1. HgTeCl [P-1], sheet, 3 layers: DFT-LDA theoretical direct band gap 0.801 eV
2. Sn3Ge4 [P-1], neutral Sn interstitial, 28-atom cell: HSE density of states N(E) averaged over approximately EF ± 0.4 eV 0.073 states/eV per atom
3. hexagonal Ta6FeAl2 [#189]: LAK density of states N(E) averaged over approximately EF ± 0.4 eV 0.565 states/eV per atom
4. orthorhombic AgAlS2 [#33]: HSE formation energy per atom -0.91 eV per atom
5. rhombohedral ordered Hf0.5Zr0.5Ge [#166], neutral Zr-on-Hf antisite defect, 28 atoms per supercell, pure elements as reference: DFT-LDA (remark: doubtful: it includes the strain energy of another functional's geometry) ΔEf -0.38 eV
6. MnRuBi2P2 [Pm]: PBEsol+SOC net magnetization 0.46 Bohr magnetons per atom
7. orthorhombic Pd3Au2Cu3 [#47], Ni at the Pd position (site 2 of 3), 1 in every 12 substituted: MACE-MPA-0 (machine-learned potential) ΔE_sub 0.56 eV
8. shandite-type Pd3Pb2Se2, Sb at the Pb position (6-fold site), 1 in every 8 substituted: PET-MAD-S 1.6 (machine-learned potential) ΔE_sub 0.49 eV
9. tetragonal Y2RuNi [#123], (110) facet, film 7.1 angstroms in thickness: HSE (remark: doubtful: it includes the strain energy of another functional's geometry) surface energy per unit area 1.60 J m⁻²
10. cubic ordered FeGa0.5Al0.5 [#221], Cu at the Ga position (site 1 of 2), 1 in every 8 substituted: r²SCAN lattice constant a 5.864 Å, average nearest-neighbor distance at the 8-coordinate dopant site 2.472 Å, atomic volume change ΔΩ/Ω0 -0.293 %
11. wurtz-stannite AgCd2GaS4, Pb at the Ga position, 1 in every 4 substituted: optB86b-vdW net μ_spin per cell 0.924 μB, largest on-site spin moment 0.119 μB
12. rhombohedral CsRb2Ag3As2 [#166]: r²SCAN G_VRH 11.09 GPa, VRH Young's modulus 28.75 GPa, C11 37.32 GPa, C12 12.62 GPa, C13 17.64 GPa, C33 42.20 GPa